## densified amorphous SiO2 network, one HCl molecule, single-cell bottleneck in a ring containing 10 silicon and 10 oxygen atoms, center-to-nearest-atom distance 2.08 Å in the pristine glass, closest approach 1.97 Å between H and O
rev-vdW-DF2 on r²SCAN+rVV10 geometries results
remark: not checked against measurements; the glass is a bond-switching model; for the intact gas, which may also react with the glass
permeation energy barrier ΔE_perm (top of the easiest pathway through the glass, with the free gas as zero): 1.83 eV
diffusion barrier (highest point on the lowest-barrier path through the glass, relative to the lowest-energy site): 2.18 eV

## a regular Al-Sn bond near the interface of amorphous Al2O3 on SnO(001), 0.7 Å into the SnO from interface 1, total charge 0, reaction: Al-Sn + H2O → Al-OH + H-Sn
r²SCAN+rVV10 + transition-state theory with a kT/h prefactor results
remark: one path at one site in one model; an end point may not be fully relaxed; the reactants have a lower arrangement; not checked against measurements
log10 of the ZPE-corrected forward rate constant in s⁻¹ at 125 °C: -10.1
log10 of the ZPE-corrected forward rate constant in s⁻¹ at 400 °C: -0.5

## CH3CH* dissociation into CH3* and CH* on Ir(111)
r²SCAN+rVV10//rev-vdW-DF2 results
remark: not checked against measurements
energy of reaction with all species adsorbed separately: -0.55 eV

## amorphous In2O3, In atom (bonded to 5 O; 3.83 Å from the defect) at an O vacancy (charge 0; the missing O was bonded to 3 In; nearest metals In at 1.7 Å, In at 2.0 Å, In at 2.6 Å, In at 3.8 Å and In at 3.8 Å)
r²SCAN results
remark: not checked against measurements; a learned potential made the glass; it may ionize in a larger cell; with the core hole its sign may differ
initial-state In 1s core-level shift (CLS) from the mean In binding energy in the defect-free film: 0.03 eV
In 1s binding energy shift without final-state effects, relative to the same atom in the absence of the defect: -0.07 eV

## HCl-treated ZnO(10-10) (wurtzite, bare before treatment, 6.0 molecules adsorbed per nm²), removal of one surface atom as H2O(g), A = 1.34 nm² per surface cell
rev-vdW-DF2//r²SCAN+rVV10 results
remark: not checked against measurements; an upper bound
ΔE_removal at the most favorable site found, with any ligands drawn from the surface: 1.10 eV

## amorphous Si3N4, surface groups: 4.3 NH2/nm² + 4.3 NH/nm², reaction N-H* + ZrCp(NMe2)3 → N-Zr(C5H5)(NMe2)2* + HNMe2 (ZrCp(NMe2)3 = (cyclopentadienyl)tris(dimethylamido)zirconium), 1.16 nm² supercell, gas pressure 10 Pa
transition-state theory on HSE06-D3(BJ)//r²SCAN+rVV10 results
remark: r2SCAN+rVV10 missed its lab check on sticking probabilities; its edge-sharing tetrahedra may be unusually reactive; one patch of a glass that a learned potential made; the slab has a lower form
Arrhenius activation energy at 250 °C, relative to the adsorbed state: 0.44 eV
log10 of the rate constant from the adsorbed state in s⁻¹ at 250 °C: 6.6
log10 of the reverse rate constant in s⁻¹ at 250 °C: 9.6
log10 of the fraction of impinging molecules that react at 250 °C: -1.8

## amorphous InGaO_x (In/Ga = 1/2), Ga atom (neighbours O at 1.81, 1.82 and 1.91 Å; nearest metal Ga at 3.18 Å; 1.68 Å from the defect) with the most spin in its sphere at an O vacancy (charge +1; the missing O was bonded to 2 In and 1 Ga; nearest metals Ga at 1.7 Å, In at 2.0 Å, In at 2.3 Å, Ga at 3.4 Å and Ga at 3.4 Å)
r²SCAN results
remark: a learned potential made the glass; this form is never the stable one in HSE06
N_s↑ − N_s↓ in the atom's PAW sphere: 0.069 electrons
p-orbital spin population in the atom's PAW sphere: 0.087 electrons
d-orbital spin population in the atom's PAW sphere: 0.009 electrons

## the aqueous cleavage of the Ge-Si bond of GeF3-SiH3 (a cluster model of SiGe) by HF2⁻, 3 further explicit waters, etchant at 1 mol/L, associative path
ωB97M-V/SMD//B3LYP-D4 results
remark: this method missed its lab check; the change with temperature is unreliable; ωB97M-V's barriers for Ge and SiGe are far above those from measured etch rates
activation free energy at 80 °C (largest rise from the reactants or any earlier minimum): 143.6 kJ/mol
base-10 logarithm of the per-bond Eyring rate in s⁻¹ at 80 °C and an etchant concentration of 1 mol L⁻¹: -8.4

## BN (space group F-43m), interstitial O, charge +1, 1 unpaired electron
HSE results
remark: from a small supercell, whose images affect the defect strongly
d_NN(O–N): 1.27 Å
bond-stretching force constant k between O and its nearest N neighbor: 59.0 eV/Å²
radial distance R of the 2 nearest B atoms from O: 1.48 Å
stretching force constant between oxygen and each of its 2 nearest boron atoms: 10.4 eV/Å²

## fluorite-type CoSi2, Mg–vacancy defect pair (Mg(Co)–V(Co)), in the lowest-lying minimum on its diffusion path
GGA-PBEsol results
remark: not checked against measurements
P_min, lowest principal value of the elastic dipole tensor P_ij (P > 0 for expansion): 4.8 eV
intermediate principal elastic dipole component (sign convention: positive = expansive): 13.5 eV
highest principal component of the elastic dipole tensor, P_max (positive for expansion of the host): 14.2 eV

## hydroxylated α-Al2O3(0001) with a bridging OH density of 15.3 nm⁻², band of the O-H stretch of weakly hydrogen-bonded OH bonded to two Al (one mode per cell) at the reacting site before the step O-HfCl3* + H2O → O-HfCl2(OH)* + HCl (earlier: HfCl4 binds at O-H and loses Cl as HCl), A_cell = 1.4 nm²
rev-vdW-DF2 results
remark: not checked against measurements
infrared intensity per cell for polarization perpendicular to the surface: 66 km/mol

## bilayer of PtSSe (S-Pt-Se from the bottom) on H-MoTe2 in AbA CbA stacking, sites labeled bottom to top, uppercase for anions and lowercase for cations, strained to the same lattice parameter
DFT-LDA results
remark: not checked against measurements
total energy relative to the AbA BaC configuration: -4.23 meV per unit cell
spacing of the atomic planes bounding the van der Waals gap: 2.748 Å
potential step ΔV (upper minus lower vacuum): 113.4 mV
interlayer shear mode frequency in the rigid-layer approximation: 25.0 cm⁻¹
rigid-layer breathing mode frequency: 24.7 cm⁻¹

## 3-atom Cu cluster on clean Si(100), p(2×2) asymmetric-dimer reconstruction, without surface reaction
rev-vdW-DF2 results
remark: the same calculation in r2SCAN+rVV10 missed its lab check; may include a change of the surface itself; an atom lies within the surface
energy of the heaped or upright form less the flat-lying form: 0.30 eV

## gas-phase reaction Hf(NEtMe)4 → Hf(NEtMe)3 + NEtMe
PBE0-D3(BJ) results
remark: not checked against measurements
bond dissociation enthalpy at 298 K: 376.6 kJ/mol
ΔS of reaction at T = 298 K and p = 1 bar: 206 J/(mol K)

## Si–Si oxidation reaction between the HO2⁻ anion and the Si(SiH3)2(OH)–SiH3 molecular cluster model of silicon in water, extra explicit H2O: 2, etchant: 1 mol/L, reaction type: multistep oxidation
PBE0-D3(BJ)/SMD//B3LYP-D4 results
remark: this method missed its lab check
activation free energy at 25 °C (largest rise from the reactants or any earlier minimum): 33.4 kJ/mol
base-10 logarithm of the per-bond Eyring rate in s⁻¹ at 25 °C and an etchant concentration of 1 mol L⁻¹: 6.9

## bare Cu(111), reaction SiMe(NMe2)3 → C7H20N3Si* + H* (by C-H scission; SiMe(NMe2)3 = tris(dimethylamino)(methyl)silane), 0.88 nm² cell
RPBE//r²SCAN+rVV10 results
remark: not checked against measurements
E(adsorbed products) − E(separated reactants): 1.47 eV

## V_O defect in amorphous InGaZnO4 with a low density of 5.24 g/cm³, structure 4, 168 atoms per cell
DD-PBE0 results
remark: a learned potential made the glass; not checked against measurements
+2/0 transition level depth below the conduction band edge, from the global-minimum site of each charge state: 0.31 eV

## fourth transition state in the aqueous cleavage of the Si-O bond of Si(OH)2-O in the ring Si(OH)2O(SiH2O)4 (a cluster model of SiO2) by water, 3 further explicit waters, in pure water, associative path; at this point: Si-O breaks
ωB97M-V/SMD//B3LYP-D4 results
Si–O(leaving group) Wiberg bond index: 0.23
partial charge on the central Si from IAO population analysis: 1.90 e
IAO partial charge of the leaving oxygen atom: -0.86 e

## wurtzite ZnO doped with Ti (4.17% of cation sites), charge-compensated by cation vacancies (4.17% of cation sites), zero stress, one Zn44Ti2O48 special quasirandom structure (SQS), single-domain
r²SCAN+rVV10 results
remark: not checked against measurements
C11: 181 GPa
C12: 111 GPa
C13: 98 GPa
C33: 181 GPa
C44: 34 GPa

## MFM capacitor at 0 V (ferroelectric: tetragonal P4mm BaTiO3 (001), both electrodes: Cr (001)), 16 cation planes thick, ending in TiO2 below and BaO above, bcc Cr strained to fit the film, single domain, polarized away from the top interface, reached by spontaneous reversal from the opposite polarity, planes counted from the interface that the polarization points away from
r²SCAN+rVV10 results
remark: not checked against measurements
DOS at the Fermi level in cation layer 7: 0.0037 per eV per cation
DOS at the Fermi level in cation layer 8: 0.23 per eV per cation
DOS at the Fermi level in cation layer 9: 0.0026 per eV per cation
DOS at the Fermi level in cation layer 10: 0.18 per eV per cation
DOS at the Fermi level in cation layer 11: 0.0022 per eV per cation
DOS at the Fermi level in cation layer 12: 0.17 per eV per cation

## rutile TiO2 (110) surface after fluorination (5.2 × 10¹⁴ terminal and 5.2 × 10¹⁴ bridging F atoms/cm²), surface Ti atom (bonded to 4 O and 2 F; 1.9 Å below the surface's top heavy atom; one of 6 alike)
r²SCAN on r²SCAN+rVV10 geometries results
remark: one of several forms of this termination; the surface is metastable, as it has a lower form
net Bader charge of the titanium atom in the ground state: 2.36 e

## RuCp2 adsorbed on bare In0.5Ga0.5As(110), molecularly adsorbed at 0.69 per nm²
r²SCAN+rVV10 results
remark: the alloy is an ordered stand-in
surface distortion energy: 0.05 eV
adsorbate distortion energy: 0.02 eV
interaction energy of the strained adsorbate and surface in the distortion/interaction analysis: -0.85 eV
non-local van der Waals contribution to the adsorption energy: -0.45 eV

## 3L WS2 (AbA-BcB-CaC), stacking read from the bottom up, capitals denote anions, electrostatically doped in a symmetric double-gate geometry, carrier temperature 300 K, ions clamped
DFT-LDA results
remark: not checked against measurements
p_1/p_tot (layers numbered from the bottom) at hole doping p_tot = 3×10¹³ cm⁻²: 0.17
p_2/p_tot (layers numbered from the bottom) at hole doping p_tot = 3×10¹³ cm⁻²: 0.53
p_3/p_tot (layers numbered from the bottom) at hole doping p_tot = 3×10¹³ cm⁻²: 0.30
p_1/p_tot (layers numbered from the bottom) at hole doping p_tot = 1×10¹³ cm⁻²: 0.16
p_2/p_tot (layers numbered from the bottom) at hole doping p_tot = 1×10¹³ cm⁻²: 0.56
p_3/p_tot (layers numbered from the bottom) at hole doping p_tot = 1×10¹³ cm⁻²: 0.29

## HfO2 (polar orthorhombic Pca2₁) doped with Ca on 3.12% of the cation sublattice and charge-balanced by vacancies on 1.56% of O sites, in-plane cell vectors of the polar phase's (111) plane scaled by +1% biaxial strain, own orientation of lowest energy, one special quasi-random Hf31CaO63 cell
DFT-LDA results
remark: not checked against measurements
short lattice constant of the pseudocubic cell: 5.004 Å
intermediate pseudocubic lattice constant: 5.031 Å
largest pseudocubic lattice parameter: 5.207 Å